When MgCd2NiO4 (P3m1) is calculated with DFT (PBEsol), the formation energy is -1.24 eV/atom.